Simulation summary

gaseous SiMe2(NC4H8), name: dimethyl(pyrrolidino)silicon | binary-encounter-Bethe (BEB) theory on G0W0 levels//ωB97X-D3(BJ) (remark: not checked against measurements) | total ionization cross section at an incident electron energy of 8 eV: 0.254 Å² | total ionization cross section at an incident electron energy of 10 eV: 0.786 Å² | total ionization cross section at an incident electron energy of 12 eV: 1.58 Å² | total ionization cross section at an incident electron energy of 15 eV: 4.07 Å² | total ionization cross section at an incident electron energy of 20 eV: 9.45 Å² | total ionization cross section at an incident electron energy of 30 eV: 17.1 Å²
gas-phase dissociative ionization e⁻ + Pt(CO)2(NMe3) → Pt(CO)(NMe3)⁺ + CO + 2 e⁻ | PBE0-D3(BJ)//ωB97X-D3(BJ) (remark: not checked against measurements) | thermodynamic energy threshold E_thr at 0 K: 8.36 eV
the aqueous cleavage of the Hf-O bond of Hf(OH)3-OAl(OH)2(H2O) (a cluster model of doped or mixed HfO2) by H2O2 (keeping its O-O bond), 3 further explicit waters, etchant at 1 mol/L, a path on which the metal first binds the new group | ωB97M-V/C-PCM//B3LYP-D4 (remark: this method missed its lab check; includes the metal's uptake of water; the metal may hold too few waters; forms with a further bridge, which can be much lower, were left out) | Gibbs energy of activation Δ‡G for TS1 measured from the isolated reactants (formation of the Hf-O bond, 25 °C): -74.6 kJ/mol | G(TS3, 3 H transfers) − ΣG(isolated reactants) at 25 °C: -72.7 kJ/mol
Ni2Si (dinickel silicide) [Pnma], point defect Na_{Si}, chemical potentials bounded by the elemental phases or spontaneous vacancy formation, competing compounds not considered | optB86b-vdW on r²SCAN geometries (remark: not checked against measurements) | Na impurity formation energy in the Ni-rich limit, referenced to bulk Na: 1.28 eV | Na impurity formation energy in the Si-rich limit, referenced to bulk Na: 2.89 eV
O vacancy in the vicinity of the a-SiO2/a-La2O3 interface, distance from interface 1 into the amorphous SiO2: 1.6 Å | r²SCAN (remark: one site in one model; shallow levels aren't counted; the defect moves or rebonds away from this site) | stable defect charge at E_F − E_V = 0, with E_V that of a-La2O3: 2 e | q(E_F = E_CBM), a-La2O3: 0.00 e
GaAs (gallium arsenide), Si_{Ga}-V_{Ga} associate, ground-state configuration in each charge state | DD-r²SCAN | lowest principal elastic dipole moment at charge -1 and E_F = E_v (positive sign: defect expands the lattice): -12.2 eV | elastic dipole tensor, middle principal component, q = -1, E_F at VBM, positive if the defect expands the lattice: -6.4 eV | largest principal value of the elastic dipole tensor in charge state -1 with the Fermi level at the VBM (positive for lattice expansion): -5.1 eV
clean (2 × 1) Si(001) surface, band of the rock of CH3 bonded to Ge (mixed with the scissor of GeH2 bonded to C and Si; the higher in wavenumber of 2 such; one mode per cell) at the reacting site after the step GeH3CH3(g) → GeH2CH3* + H* (at the two atoms of one dimer (bare Si and bare Si)), 2.4 nm² supercell | rev-vdW-DF2 (remark: not checked against measurements; the product may have lower forms) | infrared intensity per cell for polarization perpendicular to the surface: 2.1 km/mol
[Pb(H2O)6]²⁺(aq) + C10H12N2O8⁴⁻(aq) ⇌ [Pb(C10H12N2O8)]²⁻(aq) + 6 H2O, ligand, in any protonation state: ethylenediaminetetraacetate | ωB97M-V/C-PCM//B3LYP-D4 with no outer waters (remark: the same calculation in ωB97M-V/SMD missed its lab check) | log K for binding at 25 °C: 55.1
clean (0001) surface of cobalt, C atom (in C5H16NSi2; bonded to 3 H and Si; one of 5 alike) of reacted SiMe3(NHSiMe3) (split into C5H16NSi2 (on Co) and CH3 (on Co)), areal coverage of 0.68 per square nanometer | r²SCAN ΔSCF on r²SCAN+rVV10 geometries (remark: not checked against measurements; other products may be lower) | core-level C 1s binding-energy shift (relative to C bonded to 3 H and Si in gaseous SiMe3(NHSiMe3), after adding the adsorbate-free surface's work function): -0.93 eV | initial-state part of the C 1s shift (relative to C bonded to 3 H and Si in gaseous SiMe3(NHSiMe3), after adding the adsorbate-free surface's work function): 1.21 eV | final-state (screening) part of the C 1s shift (relative to C bonded to 3 H and Si in gaseous SiMe3(NHSiMe3), after adding the adsorbate-free surface's work function): -2.14 eV
monoclinic hafnium oxide, La_{Hf}-Y_{Hf} associate, charge -1, spin 1/2, about C1 symmetry, nucleus: Hf with 7 O at 2.04 to 2.22 Å, 3.0 Å from the atom with the most spin | PBEsol on HSE06 geometries (remark: this charge is never the stable one) | net unpaired spin inside the atomic Voronoi polyhedron: -0.004 electrons
MgO [Fm-3m], (210) surface, 15.9 Å slab, with a stepped cut in a cell of 4.20 × 9.38 Å, for the O atom 0.92 Å below the outermost atom | r²SCAN | net Bader charge: -1.67 e | nearest O–Mg separation: 1.986 angstrom
vitreous HfSiO4, reaction Si-O + HBr → Si-Br + H-O of one molecule with one Si-O bond, reaction at the bond whose TS lies lowest of those examined | r²SCAN on r²SCAN+rVV10 geometries (remark: barely checked against measurements; a learned potential made the glass; probably about 0.2 eV too low, to judge by coupled cluster on molecules; the search is unsure in glasses with a metal; the molecule may have easier ways to react; counts from a state in which the molecule or bond has already parted; the attacked bond doesn't fully break; a higher saddle may lie on the way; the molecule is no longer intact at the start) | energy barrier relative to the most stable pre-reaction complex at the bond: 0.55 eV
Al2Sc [Fd-3m], unsupported (100) film with a thickness of 1.07 nm, made, 11-layer slab, Al-terminated on both sides | r²SCAN (remark: not checked against measurements) | E − E_bulk per atom (0 K, μ of excess atoms set to that of metallic Al): 0.297 eV per atom | excess energy per unit nominal surface area at 0 K with metallic aluminum as the reference for surplus atoms: 1.42 J/m²
vapor-phase conversion of GeH(CH2CH3)3 and Zn(C2H5)2 into Ge(CH2CH3)4 and ZnH(C2H5) by exchange of ligands | r²SCAN-D4//ωB97X-D3(BJ) (remark: not checked against measurements) | enthalpy barrier at 298 K with respect to the free reactants on the singlet potential energy surface: 119.8 kJ/mol
RuOF4* dissociation to RuF4* + O* on C2H5/Ru(0001) with 4.9 C2H5 species/nm², 1.02 nm² surface supercell | harmonic transition-state theory on rev-vdW-DF2 (remark: this method missed its lab check on clean surfaces' barriers; the layer has a lower arrangement that the search missed; the saddle has no imaginary mode on a rigid slab; the search may have missed a lower arrangement of the layer; may be too fast, as any rise to the separated fragments isn't counted) | log10 of the forward rate coefficient in s⁻¹ at 200 °C: 10.2 | log10 of the forward rate coefficient in s⁻¹ at 300 °C: 10.7 | log10 of the forward rate coefficient in s⁻¹ at 400 °C: 11.0
Ti5Si3 (pentatitanium trisilicide) [P63/mcm], Ar_{i} diffusion, along the slowest direction, in the (001) plane | PBEsol + harmonic transition-state theory on rescaled r²SCAN geometries and vibrations (remark: not checked against measurements; one saddle of the network is mostly a move of host atoms, with an assumed prefactor) | log10 of the diffusion coefficient in m²/s at 100 °C: -83.9 | log10 of the diffusion coefficient in m²/s at 400 °C: -48.9 | log10 of the diffusion coefficient in m²/s at 800 °C: -32.7 | diffusion E_a (local Arrhenius slope, 400 °C): 5.82 eV | log10 D_0 (D_0 in m²/s, T = 400 °C): -5.4